Calculated properties

- RhCo<sub>2</sub>NiAl<sub>4</sub> (R-3m): r2SCAN average DOS within approximately ±0.2 eV of the Fermi level 0.251 states/eV per atom, spin polarization around the Fermi energy 30.11 %, highest spin magnetic moment among all atomic sites 0.905 μ_B
- Ag<sub>5</sub>Sn (Cmmm): PBEsol average DOS within approximately ±0.2 eV of the Fermi level 0.290 states/eV per atom
- Pt<sub>2</sub>Te (P6<sub>3</sub>/mmc), (0001) face, 17.4 Å film: r2SCAN average DOS within approximately ±0.2 eV of the Fermi level 0.354 states/eV per atom
- La<sub>2</sub>In (Pnma), (001) face, 14.6 Å film: BLYP average DOS within approximately ±0.2 eV of the Fermi level 1.328 states/eV per atom
- LaGa<sub>3</sub> (C2/m), (100) face, 10.9 Å film: HSE06 average DOS within approximately ±0.2 eV of the Fermi level 0.282 states/eV per atom
- Y<sub>2</sub>RhGa<sub>3</sub> (P6<sub>3</sub>/mmc), (10-10) face, 9.4 Å film: vdW-DF2 average DOS within approximately ±0.2 eV of the Fermi level 0.583 states/eV per atom
- CoNi<sub>2</sub>Ga<sub>3</sub> (P4/mmm), (101) face, 10.7 Å film: r2SCAN average DOS within approximately ±0.2 eV of the Fermi level 0.514 states/eV per atom
- HfVAu<sub>4</sub> (P4/mmm): HSE06 average DOS within approximately ±0.2 eV of the Fermi level 0.268 states/eV per atom, spin polarization around the Fermi energy 17.47 %, highest spin magnetic moment among all atomic sites 2.417 μ_B
- Nb<sub>8</sub>Au (I4/mmm), (101) face, 9.5 Å film: MS1 average DOS within approximately ±0.2 eV of the Fermi level 1.098 states/eV per atom
- Ag<sub>2</sub>Al (P4/nmm), (101) face, 11.1 Å film: r2SCAN average DOS within approximately ±0.2 eV of the Fermi level 0.343 states/eV per atom
- Pd<sub>2</sub>Au<sub>4</sub>In<sub>3</sub>, film, in (001) orientation,, about 8 Å thick (on the ordered crystal's own axes), with Ga for the outermost In: WC average DOS within approximately ±0.2 eV of the Fermi level 0.315 states/eV per atom
- Li3In2 (R-3m), (10-11) surface, 7.8 Å film: AM05 average DOS within approximately ±0.2 eV of the Fermi level 0.422 states/eV per atom
- NbMo (P4/nmm), (100) face, 9.0 Å film: LDA (remark: doubtful) average DOS within approximately ±0.2 eV of the Fermi level 0.944 states/eV per atom
- Ta<sub>4</sub>W (I4/m), (100) face, 10.9 Å film: r2SCAN average DOS within approximately ±0.2 eV of the Fermi level 0.968 states/eV per atom
- PtNi<sub>2</sub> (I4<sub>1</sub>/amd), (001) face, 22.0 Å film: PBEsol average DOS within approximately ±0.2 eV of the Fermi level 1.572 states/eV per atom, spin polarization around the Fermi energy -59.37 %, highest spin magnetic moment among all atomic sites 0.782 μ_B
- TiTa2Nb2 (C2/m), (110) surface, 8.7 Å film: HSE06 average DOS within approximately ±0.2 eV of the Fermi level 0.922 states/eV per atom